First-principles data

Crystal, System, Theory, Remark, Result
amorphous InGaZnO4 with a low mass density of 5.53 g cm⁻³, "O atom (bonded to 3 In and 1 Zn; 3.78 Å from the defect) at interstitial H (charge +1; as a hydroxyl; nearest metals Zn at 2.4 Å, In at 2.6 Å, In at 2.7 Å, Ga at 2.9 Å and In at 3.4 Å)", LAK on r2SCAN geometries, such values missed their lab check; a learned potential made the glass; includes a lasting rearrangement of the glass, ¹⁷O QCC (C_Q) 2.01 MHz
amorphous SiO2 with 4.1 OH per nm², "reaction O-H* + O-AlMeCl* → (O)2AlCl* + CH4 (later ligand exchange; following O-H* + AlMe2Cl → O-AlMeCl* + CH4; the grafted Al is bonded to one O and one OH of the surface), 1.45 nm² cell", transition-state theory on ωB97M-V//r2SCAN+rVV10, r2SCAN+rVV10 missed its lab check on barriers; one patch of a glass that a learned potential made, log10 of the rate constant in s⁻¹ at 100 °C -5.5; log10 of the rate constant in s⁻¹ at 200 °C -1.6; log10 of the rate constant in s⁻¹ at 300 °C 1.0; log10 of the rate constant in s⁻¹ at 400 °C 2.8
the reaction NH3* + O* → NH2* + OH* on Ru(0001) precovered with 5.9 O per nm², 1.02 nm² cell, RPBE//rev-vdW-DF2, not checked against measurements, "surface reaction energy ΔE, each adsorbate in its own cell 0.89 eV"
unpassivated silicon (100) in the p(2×2) tilted-dimer structure, "O atom (in C5H7O; bonded to C, and to Si of the surface) of reacted acetylacetone (enol) (split into C5H7O (on Si) and OH (on Si)), coverage 0.85 × 10¹⁴ cm⁻²", r2SCAN on r2SCAN+rVV10 geometries, other products may be lower, initial-state Bader charge of O (no core hole) -1.39 e
Mo(CO)6/a-HfO2 with 6.7 surface OH groups per nm², "molecular adsorbate, areal density 0.84 nm⁻²", r2SCAN+rVV10, "one small patch, and a learned potential made the glass", shortest H···O hydrogen-bond distance (surface O-H donor) 2.14 Å; largest change in Mo-C bond length on adsorption 0.016 Å
"thermal ALD of molybdenum films on Mo(110) from MoBr4, with Si2H6 as the second reactant", "doses: 10 Pa for 2 s then 100 Pa for 10 s, with 5 s purges", a mean-field microkinetic model on rev-vdW-DF2 (worse than guessing on published processes), "this model missed its lab check; by-products leave only because the model's crowding weakens their binding; self-limited growth, with solid Mo5Si3 favoured", net areal density of Mo atoms added per cycle at 200 °C 3.0 atoms/nm²